Calculated properties

- Heusler TiNi₂In: SOGGA electronic density of states near the Fermi level (within about 0.2 eV) 0.856 states/eV per atom, Fermi velocity averaged over the Fermi surface 2.904 10⁵ m/s
- NaNCO (R3m), at 7.5 GPa: DFT-LDA CBM effective mass 0.61 m_0